{"compound": "interstitial hydrogen in amorphous indium hafnium zinc oxide (In:Hf:Zn = 3:1:2)", "system": "N = 145 atoms, sample 4", "method": "HISS", "remark": "a learned potential made the glass; the activation energy is too high, to judge by measurements on In-Ga-Zn oxides", "effective long-range hopping barrier with the deepest site as energy zero, charge +1 [eV]": 1.26}
{"compound": "interstitial hydrogen in amorphous indium tin zinc oxide (In:Sn:Zn = 3:1:2)", "system": "sample-averaged value", "method": "HSE06 (relaxed in HSE06)", "remark": "a learned potential made the glass; the activation energy is too high, to judge by measurements on In-Ga-Zn oxides", "effective long-range hopping barrier with the deepest site as energy zero, charge +1 [eV]": 1.18}
{"compound": "amorphous indium silicon oxide (In:Si = 5:1 in atomic ratio) with interstitial hydrogen", "system": "sample-averaged value", "method": "HSE06", "remark": "a learned potential made the glass; the activation energy is too high, to judge by measurements on In-Ga-Zn oxides", "effective long-range hopping barrier with the deepest site as energy zero, charge +1 [eV]": 1.38}